Calculated properties

rhombohedral C₂SiZr (R3m, #160), (11-20)-oriented surface, t_film = 4.9 Å; r²SCAN (remark: doubtful: the gap is so narrow that the bands may be crossed or inverted); calculated band gap: 0.06 eV
AlGaN₂, film with its surfaces parallel to the (11-20) planes, thickness ≈ 8 Å, In substituted for the outermost Al; PBEsol; ⟨dNN⟩: 1.900 Å; thickness t measured between outermost atomic centres: 6.617 Å; nearest-neighbour separation between a substitutional atom and the host film: 2.094 Å